First-principles data

Formula  Case  Functional  Remark  E_surf (mean of both faces, relative to the crystal and free O2 at 0 K) [J/m²]  Formation energy relative to monoclinic P21/c bulk and gas-phase O2 at 0 K [meV per cation]  Surface peroxide formation energy E_f per extra O atom (bare slab reference, O2 reservoir, negative if favorable) [eV]  Ionisation energy minus that of the adsorbate-free film (taken from the bulk valence band edge, mean of both sides) [eV]
M-phase (P21/c) ZrO2 (110) film with 8 layers of metal ions and vacuum on both sides  peroxo groups on both surfaces from 3 additional O per 39 Å² on each  one-shot HSE06 on r2SCAN+rVV10 orbitals and geometries  not checked against measurements  2.22  667.7  0.680  1.81